| compound | space group | case | functional | result |
|---|---|---|---|---|
| InVSe4 | P21/c, no. 14 | ferromagnetically ordered | WC | N(E) within ~0.4 eV of EF 0.525 states/eV per atom; DOS spin polarization near EF 13.01 %; max. atomic spin moment ms 1.389 μ_B |
| HfSn3S7Se | P3m1, no. 156 | - | SevenNet-0+D3(BJ) (machine-learned potential) | volume 22.4 Å³ per atom |